At the HSE06 on r2SCAN+rVV10 geometries level, Li-P co-doped wurtzite AlN with 12.5% Li and 12.5% P on the cation sites (0 GPa, one Al36Li6P6N48 quasirandom supercell, spatially uniform +P to −P switching through P6_3/mmc) shows a theoretical energy gap (at the transition state) of 1.68 eV. According to LDA, polar orthorhombic (Pca21) HfO2 with Nd on 6.25% of the cation sites and compensating vacancies on 1.56% of the O sites (clamped to the polar phase's (111) plane at 0% biaxial strain, in its own lowest orientation, one quasi-random Hf30Nd2O63 cell) (remark: not checked against measurements; 4f levels left out) has a theoretical energy gap (counting any defect levels) of 3.37 eV. According to HSE06 on r2SCAN+rVV10 geometries, Sr,Nb-codoped polar orthorhombic HfO2 (Pca2₁) with 3.12% Sr and 6.25% Nb on the cation sites (unstressed, one Hf29Nb2SrO64 SQS, uniform polarization inversion, polar → tetragonal → reversed polar) has a theoretical energy gap (at the transition state) of 4.84 eV. At the HSE06 on r2SCAN+rVV10 geometries level, the polar orthorhombic Pca21 phase of ZrO2 with selenium on 6.25% of the anion sites (Zr32O60Se4 cell at its equilibrium lattice parameters) (remark: not checked against measurements) shows a theoretical energy gap (counting any defect levels) of 3.25 eV.